Simulation summary

ScAl2N3 (space group P3m1), point defect Vac_Sc^{×} (site 2 of 2), supercell of 48 atoms
functional: HSE06
remark: doubtful
net spin magnetisation per cell: 3 Bohr magnetons